crystal & system & theory & remark & result \\
\hline
freestanding (111)-oriented nonpolar Pbcn Hf0.5Zr0.5O2 thin film with a thickness of 8 cation layers & indexed on a 4.9 × 5.7 × 5.2 Å cell, Hf and Zr in alternate planes, bare & r²SCAN+rVV10 & this method missed its lab check; it may have no barrier to the lower form; only metastable & change from the bulk in the spacing between cation layers 7 and 8 (counted from the face with the higher vacuum level) -0.2 % \\
a free-standing (10-10) film of 10 cation layers cut from α (corundum, R-3c) Ga2O3 & indexed on a 5.0 × 5.0 × 13.4 Å cell, with 7 H2O taken up on each face per 67 Å² cell & r²SCAN+rVV10 & not checked against measurements; some molecules are loosely bound and turn easily; sensitive to the arrangement of H & change from the bulk in the spacing between cation layers 7 and 8 (counted from the face with the higher vacuum level) 0.5 %; change from the bulk in the spacing between cation layers 8 and 9 (counted from the face with the higher vacuum level) -0.9 %; change from the bulk in the spacing between cation layers 9 and 10 (counted from the face with the higher vacuum level) 2.4 % \\